First-principles data

Sb substituting for Ge (3-fold site) in Ge2SiC (P3m1) (1 in 18) was studied in GFN1-xTB (tight binding), where its average DOS within approximately ±0.4 eV of the Fermi level equals 0.160 states/eV per atom.

Within LAK, MoSi3C4 (P3m1) is found to have an average DOS within approximately ±0.4 eV of the Fermi level of 0.210 states/eV per atom.